Calculated properties

The reaction O-H* + Ru(EtCp)(dmpd) → O-Ru(EtCp)* + Hdmpd (Ru(EtCp)(dmpd) = (2,4-dimethylpentadienyl)(ethylcyclopentadienyl)ruthenium) at a full inhibitor layer of butylphosphonic acid (bound by BuPO3H2 + OH* → PC4H10O3* + H2O; 0.7 per nm²) on methyl-functionalized amorphous SiO2 (model of SiOCH) with 2.8 Si-CH3/nm² and 1.4 OH/nm² (supercell area 1.45 nm², p_gas = 10 Pa) was studied in transition-state theory on ωB97M-V//r2SCAN+rVV10 (remark: not checked against measurements; from a constrained structure, not a true saddle; one patch of a glass that a learned potential made; the slab may have a lower form; the top may be a constrained point on the way into the layer; with estimated vibrations), where its log10 of the net turnover frequency in s⁻¹ at 150 °C, neglecting competing reactions equals -17.3, its log10 of the net turnover frequency in s⁻¹ at 250 °C, neglecting competing reactions equals -14.2 and its log10 of the net turnover frequency in s⁻¹ at 350 °C, neglecting competing reactions equals -12.1.